Computed values

| formula | symmetry | case | functional | result |
|---|---|---|---|---|
| MgCdCl4 | P2/c | sheet, 1 layer | PBE0@PBE | ionization potential 9.33 eV |
| L10 CuAu | #123 | - | DFT-r2SCAN | density of states within about 0.2 eV of the Fermi level 0.296 states/eV per atom; mean Fermi velocity 11.90 10⁵ m/s |